First-principles data

Compound; Symmetry; Case; Theory; Result
MnNF; Pmn21; at 8 GPa; HSE06; net magnetization 0.00 μ_B/atom
Cs2H2Te; C2/c, No. 15; -; HSE06; heat of formation -0.70 eV per atom
TeOI2; Pmmn, No. 59; -; r2SCAN+D3(BJ); "harmonic average of the effective mass of holes over crystal directions 0.927 m₀; isotropic shear modulus μ (Hill approximation) 8.93 GPa; polycrystalline Young's modulus (Hill) 22.37 GPa; Poisson's ratio (Hill) 0.252"
ZrTiC2; P-3m1, No. 164; -; PBEsol; "electronic DOS in a window of about ±0.4 eV centered on the Fermi energy 0.172 states/eV per atom; isotropic shear modulus μ (Hill approximation) 170.2 GPa; polycrystalline Young's modulus (Hill) 415.1 GPa; elastic modulus C11 465.8 GPa; elastic modulus C12 130.0 GPa; elastic modulus C13 143.1 GPa"